Calculated properties

Compound; Space group; Case; Functional; Remark; Result; measured
RbNbO3; P4mm; neutral Rb vacancy, 30-atom cell; RPBE; doubtful; "net spin moment of the cell 0.001 μB; largest spin moment on one atom 0.000 μB"; -
rutile-type SiO₂(100); -; 8.4 Å thick film; SevenNet-l3i5+D3(BJ) (machine-learned potential); -; surface energy 1.53 J/m2; SiO2 (phase not stated): mean surface energy = 0.2577 J/m² (powder, filler surface in air, sum of dispersion and polar components, gravimetric wetting measurement)
GeSb₂Se₂Te₂; #160; 2D sheet, 1L; LDA; -; cleavage energy 0.42 J/m2; -
IrPt2NiAl4; Pmm2; Cd substituting for Al (next to 6 Al, 2 Ir and 6 Pt), 6.25% Cd; GGA-PBEsol; -; "lattice constant a 2.953 Å; lattice constant b 4.300 Å; lattice constant c 8.653 Å; mean distance from the doped site to its 14 nearest neighbours 2.879 Å; change in volume per atom 1.661 %"; -